Simulation summary

| Crystal | Space group | Case | experiment | Theory | Remark | Mean electron mass [electron masses] |
|---|---|---|---|---|---|---|
| ordered Ga0.25Al0.75As0.75Sb0.25 | R3m | - | - | r²SCAN | - | 0.10 |
| ordered Sc0.25In0.25Al0.5N | Ama2 | - | - | GGA-PBE | - | 0.26 |
| YSc2Ga3N6 | P3m1 | - | - | GGA-PBEsol | - | 0.39 |
| lead zirconium oxide | Amm2 | - | - | LDA | - | 0.33 |
| RbAuSe | Cmcm | +2.4% biaxial strain in the (100) plane, other dimensions held | - | GGA-PBEsol | - | 0.40 |
| GeSiN2O | P2_1 | +1.5% biaxial strain in the (100) plane, other dimensions held | - | revPBE+D3(BJ)-ATM | - | 0.43 |
| La2YLuO6 | Pm | +3% uniaxial strain along [100] | - | GGA-PBE | doubtful | 1.51 |
| SiO2 | P6422 | -1.6% biaxial strain in the (0001) plane | SiO2 (amorphous): electron mass 0.5 m_e (film, tunnelling effective mass, thermally grown thin oxide, Fowler-Nordheim tunnelling) | GGA-PBEsol | - | 0.53 |
| Y2CdSe4 | P3m1 | - | - | LDA | doubtful: the gap is so narrow that the bands may be inverted | 0.73 |
| ordered Cs0.5Na0.5F | R-3m | - | - | revPBE | - | 0.47 |
| ordered CaMg0.5Zn1.5O3 | R3 | - | - | GGA-PBE | - | 0.26 |
| SrPbSn2O6 | I-42m | - | - | GGA-PBE | - | 0.42 |
| ordered Sc0.8In0.2N | Immm | +2.4% uniaxial strain along [001], other dimensions held | - | r²SCAN | - | 0.35 |
| GaAlBN3 | P3m1 | at 7.5 GPa | - | mBJ | - | 0.44 |
| ordered Sc0.5In0.5N | Pmm2 | -1.5% biaxial strain in the (001) plane | - | GGA-PBE | - | 0.41 |
| rock-salt silver(I) chloride | Fm-3m | +0.75% uniaxial strain along [110] | unstrained AgCl (Fm-3m): electron mass 0.41 m_e (polaron) | PBEsol+D3 | - | 0.25 |
| YGa2Al3N6 | P3m1 | +3% biaxial strain in the (11-20) plane, other dimensions held | - | GLLB-SC | - | 0.24 |
| half-Heusler ScNiSb | F-43m | - | - | mBJ | doubtful: the gap is so narrow that the bands may be inverted | 0.86 |
| ScAl2BN4 | P3m1 | - | - | LDA | - | 0.77 |
| LuAlSi2O7 | C2/c | - | - | r²SCAN | - | 0.45 |
| SrCa2Zr2Nb2O12 | R-3m | - | - | GGA-PBEsol | - | 0.54 |
| ordered CuIn0.75Al0.25O2 | P2/m | - | - | GGA-PBEsol | - | 0.50 |
| RbVCrO6 | Imma | at 4 GPa | - | LDA | - | 0.49 |
| gallium(III) phosphide | R-3m | - | GaP (F-43m): electron mass 0.25 m_e (n-type, cyclotron mass, B along [100], pulsed-field cyclotron resonance) | mBJ | - | 0.32 |
| ordered Mg0.5Hg0.5Se0.75Te0.25 | Cm | - | - | revPBE | - | 0.09 |
| lanthanum lutetium oxide | P3m1 | - | - | GGA-PBE | doubtful | 1.30 |
| GeSiO4 | P321 | -1.6% biaxial strain in the (0001) plane | - | GGA-PBE | - | 0.56 |
| ordered SnS1.75Se0.25 | P3m1 | +4.5% uniaxial strain along [0001] | - | PBE+D3(BJ) | - | 0.39 |
| Li4H4SeSO10 | P1 | +1% uniaxial strain along [100], other dimensions held | - | GGA-PBEsol | - | 1.11 |
| ordered Hf0.5Zr0.5O2 | P-4m2 | +1% uniaxial strain along [110] | - | GGA-PBE | - | 0.87 |
| Ba3ZrSn2O9 | Cmmm | - | - | GGA-PBEsol | - | 0.29 |
| ordered InGa0.5Al0.5O3 | R3 | +2.25% uniaxial strain along [0001], other dimensions held | - | GGA-PBE | - | 0.20 |